r²SCAN run on Sc3Cu3Sb4 in I-43d finished: net spin moment = 0.00 μB per atom
r²SCAN run on Y3Hf2N5 in R-3m finished: net spin moment = 0.00 μB per atom
r2SCAN+rVV10 run on RbInAs in P21/c finished: net spin moment = 0.00 μB per atom
r²SCAN run on Ga2SnBi2 in I4/mmm, (116) surface finished: r²SCAN adsorption energy E_ads of molecularly adsorbed H2O = -0.15 eV
r2SCAN (on a learned potential's structures, which DFT didn't relax again where its forces were small, with any size correction from that potential's own relaxations) run on Mg3In2Si3O12 in Pnma, ion: Cu, by: interstitial, directions: 1 finished: interstitial Cu migration barrier along the lowest-energy path = 2.42 eV
r²SCAN run on SrGe in P2_12_12_1, temperature: 300 finished: κ_L,c(300 K) from DFT (r2SCAN) + phonon BTE = 1.73 W m-1 K-1
r²SCAN run on Ti4N5 in I4/m, (001) surface (remark: on (001), N next to Ti, H to N) finished: E_FS(NH3 dissociation, adjacent fragments, r²SCAN) = -0.55 eV
r²SCAN run on Sc6Ta3C8 in P-31m (remark: the magnetic order is undecided) finished: net spin moment = 0.05 μB per atom